Computed values

We ran PBE0-D3(BJ) on the gas-phase reaction B(NMe2)2 → B(NMe2) + NMe2 and found that its B-N bond length to the leaving ligand in the reactant is 1.402 Å, its sum of Wiberg-Mayer bond orders to the leaving ligand is 1.27, its relaxed force constant of the breaking bond is 597 N/m, its Bader fragment charge of the leaving ligand before dissociation is -0.77 e and its electronic dissociation energy with fragments kept at their geometries in the reactant is 363 kJ/mol.